Simulation summary

When BaHgS2 (Pa-3) is calculated with DD-r2SCANH with spin-orbit coupling, the excess of the least direct gap over the band gap by DD-r2SCANH is 0.13 eV. When LuWO4Cl (P-1) is calculated with DD-r2SCANH with spin-orbit coupling, the excess of the least direct gap over the band gap by DD-r2SCANH is 0.27 eV. We ran DD-r2SCANH with spin-orbit coupling on ZnBeTe2 (No. 31) and found that its excess of the least direct gap over the band gap by DD-r2SCANH is 0.03 eV. When CuHgSi3P5 (C2) is calculated with DD-r2SCANH with spin-orbit coupling, the excess of the least direct gap over the band gap by DD-r2SCANH is 0.08 eV. We ran DD-r2SCANH on Nd3CuSiS7 (No. 173) (remark: 4f levels left out) and found that its excess of the least direct gap over the band gap by DD-r2SCANH is 0.17 eV. When Sb2SiO5 (No. 36) is calculated with DD-r2SCANH with spin-orbit coupling, the excess of the least direct gap over the band gap by DD-r2SCANH is 0.09 eV. When LiPbGaF6 (P-31c) is calculated with DD-r2SCANH with spin-orbit coupling, the excess of the least direct gap over the band gap by DD-r2SCANH is 0.06 eV. We ran DD-r2SCANH on Rb3Nd3SeS5 (P63) (remark: 4f levels left out) and found that its excess of the least direct gap over the band gap by DD-r2SCANH is 0.33 eV. We ran DD-r2SCANH with spin-orbit coupling on SbAsSeS2 (No. 14) and found that its excess of the least direct gap over the band gap by DD-r2SCANH is 0.15 eV. We ran DD-r2SCANH with spin-orbit coupling on melilite-type Pb2ZnSi2O7 and found that its excess of the least direct gap over the band gap by DD-r2SCANH is 0.00 eV. When Rb2Zn3S4 (No. 72) is calculated with DD-r2SCANH with spin-orbit coupling, the excess of the least direct gap over the band gap by DD-r2SCANH is 0.00 eV. When InAl3Sb4 (No. 31) is calculated with DD-r2SCANH with spin-orbit coupling, the excess of the least direct gap over the band gap by DD-r2SCANH is 0.03 eV. When monoclinic Cu2SiS3 (No. 9) is calculated with DD-r2SCANH with spin-orbit coupling, the excess of the least direct gap over the band gap by DD-r2SCANH is 0.00 eV. We ran DD-r2SCANH with spin-orbit coupling on MgTe6O13 (No. 148) and found that its excess of the least direct gap over the band gap by DD-r2SCANH is 0.08 eV. We ran DD-r2SCANH with spin-orbit coupling on orthorhombic yttrium orthoaluminate and found that its excess of the least direct gap over the band gap by DD-r2SCANH is 0.00 eV. When Zn2InAsSe2 (Imm2) is calculated with DD-r2SCANH with spin-orbit coupling, the excess of the least direct gap over the band gap by DD-r2SCANH is 0.00 eV. When HgZn2GaAsSe3 (No. 25) is calculated with DD-r2SCANH with spin-orbit coupling, the excess of the least direct gap over the band gap by DD-r2SCANH is 0.00 eV. We ran DD-r2SCANH with spin-orbit coupling on zinc orthotitanate (Zn2TiO4) (No. 148) and found that its excess of the least direct gap over the band gap by DD-r2SCANH is 0.00 eV. We ran DD-r2SCANH with spin-orbit coupling on KMoO3F (No. 11) and found that its excess of the least direct gap over the band gap by DD-r2SCANH is 0.03 eV. We ran DD-r2SCANH with spin-orbit coupling on Ba2(O2)(OH)2 (No. 14) and found that its excess of the least direct gap over the band gap by DD-r2SCANH is 0.15 eV. When CuZnScS3 (No. 160) is calculated with DD-r2SCANH with spin-orbit coupling, the excess of the least direct gap over the band gap by DD-r2SCANH is 0.53 eV. When K2ZnSb(SH)S3 (No. 2) is calculated with DD-r2SCANH with spin-orbit coupling, the excess of the least direct gap over the band gap by DD-r2SCANH is 0.11 eV. When B3ON2F (No. 19) is calculated with DD-r2SCANH, the excess of the least direct gap over the band gap by DD-r2SCANH is 0.08 eV. We ran DD-r2SCANH with spin-orbit coupling on tetragonal yttrium fluorosulfide and found that its excess of the least direct gap over the band gap by DD-r2SCANH is 0.00 eV.